| Compound | Symmetry | Theory | ħω_p (intraband, unscreened) [eV] | Lowest unscreened intraband plasma energy over electric-field directions [eV] | ħω of the lowest plasmon [eV] | −ε′/ε″ (633 nm) | Percentage of solar radiation absorbed by an opaque slab [%] | Luminous transmittance of a 10 nm thick film [%] |
|---|---|---|---|---|---|---|---|---|
| hexagonal BiY4N3 | P63/mmc | r²SCAN | 4.34 | 2.05 | 12.93 | 0.86 | 47 | 70 |